Computed values

Formula & Space group & System & Functional & Remark & Result \\
\hline
CdGaSbSe & R3m, rhombohedral & tellurium atom occupying an antimony lattice site, 1 out of 13 & r2SCAN & doubtful & energy of substitution 0.23 eV \\
intermetallic Rh$_{4}$CuZnGa$_{2}$ & P4/mmm, tetragonal & - & r2SCAN & - & a 4.213 Å; cell length c 5.950 Å \\